{"formula": "Cu2La", "sg": "P6/mmm, #191", "xc": "r²SCAN", "calculated density [g/cc]": 7.13, "signed distance to the hull of all other phases (positive above) [meV per atom]": -32, "atomisation energy per atom [eV/atom]": 4.10, "electronic density of states at the Fermi level N(EF) [per eV per atom]": 0.58}
{"formula": "In7GaSb8", "sg": "F-43m", "xc": "r2SCAN+rVV10", "calculated density [g/cc]": 5.66, "signed distance to the hull of all other phases (positive above) [meV per atom]": 7, "atomisation energy per atom [eV/atom]": 2.94}
{"formula": "CuZn2GaS4", "sg": "I-42m", "xc": "r2SCAN+rVV10", "calculated density [g/cc]": 4.31, "signed distance to the hull of all other phases (positive above) [meV per atom]": 3, "atomisation energy per atom [eV/atom]": 3.68}
{"formula": "rock-salt HfB", "sg": "Fm-3m", "case": "no spin", "xc": "r²SCAN", "calculated density [g/cc]": 11.18, "atomisation energy per atom [eV/atom]": 6.78, "electronic density of states at the Fermi level N(EF) [per eV per atom]": 0.512, "measured": "HfB (cubic, Fm-3m): density 12.8 g/cm³"}
{"formula": "BiLaO3", "sg": "C2/c, #15", "xc": "r2SCAN+rVV10", "calculated density [g/cc]": 7.02, "signed distance to the hull of all other phases (positive above) [meV per atom]": 101, "atomisation energy per atom [eV/atom]": 5.55}
{"formula": "Hf5Sn2C3", "sg": "R-3m", "xc": "r²SCAN", "calculated density [g/cc]": 11.84, "signed distance to the hull of all other phases (positive above) [meV per atom]": -1, "atomisation energy per atom [eV/atom]": 7.06, "electronic density of states at the Fermi level N(EF) [per eV per atom]": 0.25}
{"formula": "Ir8As23P", "sg": "Pm, #6", "xc": "r²SCAN", "calculated density [g/cc]": 8.92, "signed distance to the hull of all other phases (positive above) [meV per atom]": 4, "atomisation energy per atom [eV/atom]": 4.45}
{"formula": "TiCu2Se3", "sg": "C2/m, #12", "xc": "r2SCAN+rVV10", "calculated density [g/cc]": 5.97, "signed distance to the hull of all other phases (positive above) [meV per atom]": -11, "atomisation energy per atom [eV/atom]": 4.31}
{"formula": "Ni2LaSi", "sg": "R-3m, #166", "xc": "r²SCAN", "calculated density [g/cc]": 6.81, "signed distance to the hull of all other phases (positive above) [meV per atom]": -14, "atomisation energy per atom [eV/atom]": 5.13, "electronic density of states at the Fermi level N(EF) [per eV per atom]": 0.56}
{"formula": "InPr15I16O80", "sg": "C2, #5", "xc": "r²SCAN", "calculated density [g/cc]": 5.57, "signed distance to the hull of all other phases (positive above) [meV per atom]": 68}
{"formula": "InRhDy", "sg": "P-62m, #189", "xc": "r2SCAN+rVV10", "calculated density [g/cc]": 10.19, "signed distance to the hull of all other phases (positive above) [meV per atom]": 6, "electronic density of states at the Fermi level N(EF) [per eV per atom]": 0.58}
{"formula": "NbNa2RbO4", "sg": "P21/m, #11", "xc": "r²SCAN", "calculated density [g/cc]": 3.49, "signed distance to the hull of all other phases (positive above) [meV per atom]": 73, "atomisation energy per atom [eV/atom]": 4.93}
{"formula": "Sc6AsSe5", "sg": "C2/m, #12", "xc": "PBEsol", "calculated density [g/cc]": 5.19, "signed distance to the hull of all other phases (positive above) [meV per atom]": 18, "electronic density of states at the Fermi level N(EF) [per eV per atom]": 0.52}
{"formula": "Ga3Pd4Dy2", "sg": "Cmce, #64", "xc": "r²SCAN", "calculated density [g/cc]": 10.01, "signed distance to the hull of all other phases (positive above) [meV per atom]": 1, "electronic density of states at the Fermi level N(EF) [per eV per atom]": 0.49}
{"formula": "OsCr7Nd8O24", "sg": "P-1, #2", "xc": "r2SCAN+U", "calculated density [g/cc]": 7.43}
{"formula": "Rb3SiO3(NH2)", "sg": "P-1", "xc": "r²SCAN", "calculated density [g/cc]": 3.63, "signed distance to the hull of all other phases (positive above) [meV per atom]": -7, "atomisation energy per atom [eV/atom]": 4.16}
{"formula": "spinel CdAl2O4", "sg": "Fd-3m", "xc": "r²SCAN", "calculated density [g/cc]": 5.21, "signed distance to the hull of all other phases (positive above) [meV per atom]": 28, "atomisation energy per atom [eV/atom]": 5.50}
{"formula": "orthorhombic chrome carbide", "case": "spin-restricted", "xc": "r²SCAN", "calculated density [g/cc]": 6.93, "atomisation energy per atom [eV/atom]": 5.10, "electronic density of states at the Fermi level N(EF) [per eV per atom]": 0.654, "measured": "Cr3C2 (Pnma): cohesive energy 5.59 eV per atom (from measured formation heat and elemental cohesive energies); Cr3C2 (orthorhombic, Pnma): density 6.68 g/cm³ (theoretical density)"}
{"formula": "Sr2PtAl", "sg": "R3m", "xc": "optB86b-vdW", "calculated density [g/cc]": 5.01, "signed distance to the hull of all other phases (positive above) [meV per atom]": 35, "electronic density of states at the Fermi level N(EF) [per eV per atom]": 0.88}
{"formula": "MnCuO2", "sg": "C2/m, #12", "xc": "r2SCAN+U", "calculated density [g/cc]": 5.39, "signed distance to the hull of all other phases (positive above) [meV per atom]": -27, "measured": "density 5.46 g/cm³ (crednerite, calculated from X-ray cell)"}
{"formula": "Pd13B2", "sg": "P-1, #2", "xc": "r²SCAN", "calculated density [g/cc]": 11.01, "signed distance to the hull of all other phases (positive above) [meV per atom]": 17, "atomisation energy per atom [eV/atom]": 4.54, "electronic density of states at the Fermi level N(EF) [per eV per atom]": 0.72}
{"formula": "LiUO5B", "sg": "P21/c, #14", "xc": "r2SCAN+rVV10", "calculated density [g/cc]": 5.61, "signed distance to the hull of all other phases (positive above) [meV per atom]": -12, "atomisation energy per atom [eV/atom]": 6.46}
{"formula": "Mn3Li4Cl10", "sg": "Cm, #8", "xc": "r2SCAN+U+rVV10", "calculated density [g/cc]": 2.58, "signed distance to the hull of all other phases (positive above) [meV per atom]": 3}
{"formula": "CaMn4O8", "sg": "P-1", "xc": "r2SCAN+U", "calculated density [g/cc]": 3.91, "signed distance to the hull of all other phases (positive above) [meV per atom]": 43}
{"formula": "MnCo16Ge7O32", "sg": "P1, #1", "xc": "HSE06", "calculated density [g/cc]": 5.80}
{"formula": "ZrScTlSe5", "sg": "Cmcm, #63", "xc": "r2SCAN+rVV10", "calculated density [g/cc]": 6.05, "signed distance to the hull of all other phases (positive above) [meV per atom]": 19, "atomisation energy per atom [eV/atom]": 4.59}
{"formula": "OsTaSi", "sg": "P-62m, #189", "xc": "r²SCAN", "calculated density [g/cc]": 14.98, "signed distance to the hull of all other phases (positive above) [meV per atom]": 29, "atomisation energy per atom [eV/atom]": 7.49, "electronic density of states at the Fermi level N(EF) [per eV per atom]": 0.72}
{"formula": "Ga2Te3", "sg": "Imm2", "xc": "r2SCAN+rVV10", "calculated density [g/cc]": 5.54, "signed distance to the hull of all other phases (positive above) [meV per atom]": 11, "atomisation energy per atom [eV/atom]": 3.09, "measured": "Ga2Te3 (F-43m): cohesive energy 3.04 eV per atom (heats of formation); Ga2Te3 (α, F-43m): density 5.57 g/cm³ (300 K)"}
{"formula": "InNi2Nd", "sg": "Pmma, #51", "xc": "r²SCAN", "calculated density [g/cc]": 8.40, "signed distance to the hull of all other phases (positive above) [meV per atom]": -12, "electronic density of states at the Fermi level N(EF) [per eV per atom]": 0.55}
{"formula": "InBiO2", "sg": "P63/mmc, #194", "xc": "HSE06", "calculated density [g/cc]": 8.88, "signed distance to the hull of all other phases (positive above) [meV per atom]": 84}
{"formula": "Ba2GeAs2", "sg": "P21/c, #14", "xc": "r2SCAN+rVV10", "calculated density [g/cc]": 5.29, "signed distance to the hull of all other phases (positive above) [meV per atom]": -22, "atomisation energy per atom [eV/atom]": 4.03}
{"formula": "Ru6VSc5", "sg": "Cmmm, #65", "xc": "r²SCAN", "calculated density [g/cc]": 7.76, "signed distance to the hull of all other phases (positive above) [meV per atom]": 2, "atomisation energy per atom [eV/atom]": 5.77, "electronic density of states at the Fermi level N(EF) [per eV per atom]": 0.65}